Computed values

gas-phase oxidative addition of CH₃CH₂I to Pt(CH₃)₂(CO) to form Pt(C₂H₅)(CH₃)₂I(CO) / CCSD(T)//ωB97X-D3(BJ) (remark: the same calculation in ωB97M-V missed its lab check on activation energies; backside and radical paths weren't searched; its basis overbinds saddles with such heavy atoms, so the barrier is probably too low) / enthalpy of the singlet transition state relative to the separated reactants at 298 K: 21.2 kJ mol⁻¹
amorphous Ga-Zn mixed oxide with a molar Ga-to-Zn ratio of 1:2, O atom (bonded to 2 Ga and 1 Zn; 2.49 Å from the defect) at interstitial H (charge -1; as a hydroxyl; nearest metals Ga at 2.3 Å, Ga at 2.5 Å, Ga at 2.5 Å, Zn at 3.0 Å and Zn at 3.5 Å) / LAK on r2SCAN geometries (remark: such values missed their lab check; a learned potential made the glass; metals trap two of the electrons, and in HSE06 such forms are almost never as stable as charge +1) / ¹⁷O quadrupolar coupling constant C_Q: 5.69 MHz
amorphous In-Zn oxide (In:Zn = 5:1), In atom (bonded to 6 O; 3.18 Å from the defect) at an O vacancy (charge +2; the missing O was bonded to 3 In; nearest metals In at 2.3 Å, In at 2.5 Å, In at 2.8 Å, In at 3.2 Å and In at 3.2 Å) / HSE06 on r2SCAN geometries (remark: such values missed their lab check, which had only other elements; a learned potential made the glass) / quadrupole coupling constant C_Q of ¹¹⁵In: -175 MHz
aqueous cleavage of the Si-H bond of Si(OH)-H on an edge of a ten-atom cage cut from silicon and capped with H, as on a (100) face (a cluster model of silicon) by OH⁻ with N(CH3)4⁺, explicit solvation by 3 extra waters, 1 molar etchant in preassociated form, associative channel / r2SCAN-D4/SMD//B3LYP-D4 (remark: this method missed its lab check) / Gibbs free energy barrier at 25 °C (largest rise from the reactants or any preceding minimum): 57.6 kJ mol⁻¹ / decadic logarithm of the Eyring–Polanyi rate per bond in s⁻¹ at 25 °C with the pre-formed etchant complex at 1 mol dm⁻³: 2.7